Calculated properties

Calculations on Ta4V3B4C4 in Immm, no. 71 with DFT-PBEsol yield a ρ of 10.94 g/cm^3, a signed distance to the hull of all other phases (positive above) of -19 meV per atom and a density of states at the Fermi energy of 0.19 per eV per atom. Calculations on Na2Sn3GeAs4 in R3m with r2SCAN+rVV10 yield a weighted surface energy γ̄ (Wulff shape) of 0.60 J m⁻², a relative area of the most exposed facet family in the Wulff construction of 38 %, a flatness of the equilibrium crystal shape of 1.12, an elongation of the equilibrium morphology of 1, an equilibrium crystal shape (ECS) sphericity Ψ of 0.93 and a 5 nm particle formation energy of -0.162 eV/atom.